Simulation summary

am-Al₂O₃ with a surface F concentration of 7.2 at./nm², surface Al atom (bonded to F and 3 O; 1.6 Å below the adsorbate-free surface's top heavy atom) beside intact adsorbed AlMe2(OiPr), coverage 0.90 × 10¹⁴ cm⁻² by HSE06 ΔSCF on r2SCAN+rVV10 geometries (remark: its lab check passed, but had no case like this; one small patch, and a learned potential made the glass; the surface is metastable, as it has a lower form; a bond of the surface opens) => core-level Al 2p3/2 binding-energy shift (relative to the substrate's own line) -0.10 eV
hexagonal La₂O₃(0001) hydroxylated to 10.0 OH groups/nm², Al atom (in CH4AlO; bonded to O and C, and to 2 O of the surface) of the adsorbed product of the step O-AlMe2* + H2O → O-AlMe(OH)* + CH4 (earlier: AlMe3 monomer binds at O-H and loses Me as CH4), coverage 0.83 × 10¹⁴ cm⁻² by HSE06 ΔSCF on r2SCAN+rVV10 geometries (remark: not checked against measurements; one of several forms of this termination; the surface is metastable, as it has a lower form; the product may have lower forms; a little less sure, as it converged slowly) => core-level Al 2p3/2 binding-energy shift (relative to Al bonded to 3 C in gaseous AlMe3) -2.35 eV